First-principles data

- F-decorated O vacancy near the Al2O3 interface on the In-terminated InAs(001) surface, 0.4 Å into the amorphous Al2O3 from interface 1, the upper cation-terminated (001) face of InAs against Al2O3: r2SCAN meta-GGA (remark: one site in one model; shallow levels aren't counted; includes a wider rearrangement of the stack) lowest-energy charge state over the entire InAs bandgap 1 e